Calculations on an isolated rhodium adatom supported on monolayer hexagonal BN with r2SCAN+rVV10 (remark: this method missed its lab check on barriers) yield an Ea for hopping along the fast-diffusion direction of 0.048 eV.
With RPBE, we obtain for a single Cu adatom on Al(111) with Pd in a quarter of its top layer (remark: not checked against measurements; a lower route may have been missed; a lower site may have been missed; the adatom is metastable, as it's lower once it enters or rearranges the surface; the adatom is partly embedded, or the surface buckles under it; probably depends on the cell's size; the added element's arrangement is assumed) an Ea for hopping along the fast-diffusion direction of 0.415 eV and an energy barrier for the exchange mechanism with a surface atom of 0.213 eV.
Calculations on a single Zn adatom on bare InP(110) with r2SCAN+rVV10 (remark: this method missed its lab check on barriers; the adatom is metastable, as it's lower once it enters or rearranges the surface) yield an Ea for hopping along the fast-diffusion direction of 0.524 eV and a surface migration energy by the hopping mechanism, second easiest direction of 0.926 eV.
With RPBE, we obtain for an adsorbed Mg monomer on the clean (001) surface of beta-Mo₂N (remark: the same calculation in r2SCAN+rVV10 missed its lab check on barriers) an Ea for hopping along the fast-diffusion direction of 0.319 eV.
With GGA-PBEsol, we obtain for a single Re adatom on monolayer 1T-ZrS2 (remark: the same calculation in r2SCAN+rVV10 missed its lab check on barriers) an Ea for hopping along the fast-diffusion direction of 0.773 eV.
Calculations on a single Ir adatom on bare wurtzite ZnO(10-10) with GGA-PBEsol (remark: the same calculation in r2SCAN+rVV10 missed its lab check on barriers; the adatom is metastable, as it's lower once it enters or rearranges the surface; it may sink or react before it hops; assumes that the spin changes freely along the path) yield an Ea for hopping along the fast-diffusion direction of 0.756 eV and a surface migration energy by the hopping mechanism, second easiest direction of 2.110 eV.
With RPBE, we obtain for a single Sb atom adsorbed on Ir(111) (remark: the same calculation in r2SCAN+rVV10 missed its lab check on barriers) an Ea for hopping along the fast-diffusion direction of 0.287 eV.
With GGA-PBEsol, we obtain for a single Zr atom adsorbed on Pd(100) (remark: the same calculation in r2SCAN+rVV10 missed its lab check on barriers) an Ea for hopping along the fast-diffusion direction of 1.263 eV and an energy barrier for the exchange mechanism with a surface atom of 0.591 eV.
Calculations on a single Ta atom adsorbed on Mo(100) with RPBE (remark: the same calculation in r2SCAN+rVV10 missed its lab check on barriers) yield an Ea for hopping along the fast-diffusion direction of 1.303 eV and an energy barrier for the exchange mechanism with a surface atom of 1.537 eV.
With RPBE, we obtain for an isolated Co adatom on Cu(100) with 25% Ta in the top layer (remark: not checked against measurements; a lower route may have been missed; a lower site may have been missed; the adatom is metastable, as it's lower once it enters or rearranges the surface; it may sink or react before it hops; the adatom is partly embedded, or the surface buckles under it; the added element's arrangement is assumed) an Ea for hopping along the fast-diffusion direction of 0.525 eV and an energy barrier for the exchange mechanism with a surface atom of 0.620 eV.
Calculations on a single Ta adatom on Ni(100) with r2SCAN+rVV10 (remark: this method missed its lab check on barriers) yield an Ea for hopping along the fast-diffusion direction of 1.049 eV and an energy barrier for the exchange mechanism with a surface atom of 1.120 eV.
With RPBE, we obtain for a single Re atom adsorbed on Co(0001) (remark: the same calculation in r2SCAN+rVV10 missed its lab check on barriers) an Ea for hopping along the fast-diffusion direction of 0.275 eV.
With HSE06//r2SCAN+rVV10, we obtain for a single N adatom supported on a WS₂ monolayer sheet (remark: the same calculation in r2SCAN+rVV10 missed its lab check on barriers; it may desorb before it hops; the adatom is metastable, as it's lower once it enters or rearranges the surface; it may sink or react before it hops; the saddle lies beneath the surface) an Ea for hopping along the fast-diffusion direction of 1.450 eV.
With RPBE, we obtain for a single Rh adatom on Pt(111) (remark: the same calculation in r2SCAN+rVV10 missed its lab check on barriers) an Ea for hopping along the fast-diffusion direction of 0.227 eV.
Calculations on a single Si adatom on monolayer 1T-HfSe2 with HSE06//r2SCAN+rVV10 (remark: the same calculation in r2SCAN+rVV10 missed its lab check on barriers; the program warned about an electronic state; may depend on the cell and k-mesh) yield an Ea for hopping along the fast-diffusion direction of 0.577 eV.
Calculations on a single Mn adatom on a clean WC(0001) slab terminated by W with RPBE (remark: the same calculation in r2SCAN+rVV10 missed its lab check on barriers; functionals disagree on its spin) yield an Ea for hopping along the fast-diffusion direction of 0.109 eV.